DFT (r2SCAN) gives amorphous Ni50W30B20 alloy (at.%) (remark: a learned potential made the glass; this method failed its lab check) a total thermal conductivity (600 K) of 9.99 W/(m K).